reaction Ni(iPr-amd)2* → Ni(iPr-amd)* + iPr-amd* on Al/Ni-terminated NiAl(110) precovered with 12.2 Al per nm², 1.64 nm² cell, iPr-amd: N,N'-diisopropylacetamidinate by RPBE//rev-vdW-DF2 (remark: the surface itself rearranges; the saddle has no imaginary mode on a rigid slab) -> activation barrier from the adsorbed reactant 0.26 eV
adsorbed CH3O → adsorbed HCHO + adsorbed H on θ-CuAl2(101) with Al/Cu termination by rev-vdW-DF2 (remark: this method missed its lab check) -> activation barrier from the adsorbed reactant 1.70 eV
CH2C(C)O* → CH2CC* + O* on Al/Cu-terminated η2-CuAl(001) (axes b < c < a) by RPBE//rev-vdW-DF2 (remark: the surface itself rearranges) -> activation barrier from the adsorbed reactant 1.41 eV
reaction Rh(acac)(cod)* → Rh(cyclo[CH2CH2CHCHCH2CHCHCH])(acac)* + H* on Rh(211) precovered with 7.9 NH per nm², 1.78 nm² cell, acac: acetylacetonate, cod: 1,5-cyclooctadiene by rev-vdW-DF2 (remark: this method missed its lab check on clean surfaces' barriers; the surface itself rearranges) -> activation barrier from the adsorbed reactant 1.39 eV
cyclo[CH2CH2CH2CH2CH2CH2]* + * → cyclo[CH2CH2CH2CH2CH2CH]* + H* over Ir(100) by rev-vdW-DF2 (remark: this method missed its lab check) -> activation barrier from the adsorbed reactant 0.36 eV, energy of the transition state relative to the gas-phase reactant -0.37 eV
reaction Ru(C6H6)(tmm)* → Ru(CH2C(CH)CH2)(C6H6)* + H* on Ru(0001) precovered with 7.5 NH per nm², 1.59 nm² cell, tmm: trimethylenemethane by RPBE//rev-vdW-DF2 (remark: the layer has a lower arrangement that the search missed; the reactant is unbound in this method, so this means little) -> activation barrier from the adsorbed reactant 0.53 eV
reaction SiH2I2* → SiH2I* + I* on Si-terminated IrSi(011) (axes b < a < c) precovered with 8.9 Cl per nm², 1.57 nm² cell by optB88-vdW//rev-vdW-DF2 (remark: the same calculation in rev-vdW-DF2 missed its lab check on clean surfaces' barriers; it may split as it lands; DFT didn't follow the whole path) -> activation barrier from the adsorbed reactant 0.99 eV
decomposition of SiHCl3* to SiCl3* + H* on Ru/Si-terminated RuSi(110) in the CsCl structure type, preloaded with 14.4 Si/nm², 0.97 nm² cell by optB88-vdW//rev-vdW-DF2 (remark: the same calculation in rev-vdW-DF2 missed its lab check on clean surfaces' barriers) -> activation barrier from the adsorbed reactant 0.79 eV, energy of the transition state relative to the gas-phase reactant 0.27 eV
the reaction Al(CH2CHCH2)Cl2* → AlCl2* + CH2CHCH2* on Al-terminated Ni2Al3(10-11) by rev-vdW-DF2 (remark: this method missed its lab check) -> activation barrier from the adsorbed reactant 0.45 eV, energy of the transition state relative to the gas-phase reactant -2.34 eV
surface reaction CH3CH2CH_ads → CH3CH2C_ads + H_ads on Ti5Si3(0001), Si/Ti termination by r²SCAN+rVV10//rev-vdW-DF2 (remark: the same calculation in rev-vdW-DF2 missed its lab check; run without spin, with rev-vdW-DF2's change with spin added; the program warned about an electronic state) -> activation barrier from the adsorbed reactant 0.49 eV
CoH(PF3)4* → Co(PF3)4* + H* on Si-terminated CoSi2(111) with 8.1 H nm⁻² preadsorbed, 1.49 nm² cell by r²SCAN+rVV10//rev-vdW-DF2 (remark: the same calculation in rev-vdW-DF2 missed its lab check on clean surfaces' barriers; the layer has a lower arrangement that the search missed) -> activation barrier from the adsorbed reactant 0.50 eV, energy of the transition state relative to the gas-phase reactant -0.24 eV, energy of the transition state less that on the clean surface, both relative to the gas -0.59 eV
the reaction CH3CH(CH3)NCHCH* → CH3CH(CH2)NCHCH* + H* on Ni/Si-terminated NiSi(010) (axes b < a < c) by rev-vdW-DF2 (remark: this method missed its lab check) -> activation barrier from the adsorbed reactant 1.00 eV